Simulation summary

With hybrid DFT (HSE06), we obtain for rhombohedral YBrF2 (R-3m) a calculated minimum direct energy gap of 6.19 eV, a calculated Eg (with SOC) of 6.00 eV and a calculated smallest direct gap including spin–orbit coupling (SOC) of 6.00 eV.
With hybrid DFT (HSE06), we obtain for orthorhombic Mg2TiSiN4 (Pmn21) a calculated bandgap energy of 4.01 eV.
Calculations on orthorhombic Sc3Nb (Pmm2) with DFT (r2SCAN) yield a volume scaling exponent of the magnetic moment of 1.39 and a bulk modulus under hydrostatic loading of 77.6 GPa.
With r2SCAN+U, we obtain for monoclinic K3Ca2PuO6 (C2/m) an average net Bader charge per K atom of 0.81 e, an average net Bader charge per Ca atom of 1.55 e, an average net Bader charge per Pu atom of 2.51 e and an average net Bader charge per O atom of -1.34 e.
With r2SCAN+rVV10, we obtain for K3Na2SiP3 (Cmce) a calculated minimum direct energy gap of 1.85 eV.
Calculations on tetragonal PuGa6 (P4/nbm) with DFT (r2SCAN) yield a volume per atom of 19.3 Å³ per atom.
With DFT (r2SCAN), we obtain for orthorhombic MgAu8Sn2 (Immm) an Au 5d PDOS per atom integrated over occupied states of 9.7, an EF-referenced center of mass of the occupied Au 5d partial DOS of -4.70 eV, a Sn 5s PDOS per atom integrated over occupied states of 1.7, an EF-referenced center of mass of the occupied Sn 5s partial DOS of -7.12 eV, a Sn 5p PDOS per atom integrated over occupied states of 2.7 and an EF-referenced center of mass of the occupied Sn 5p partial DOS of -3.91 eV.
With r2SCAN+rVV10, we obtain for monoclinic Cs4NpBr7 (C2/m) a volume per atom of 43.5 Å³ per atom.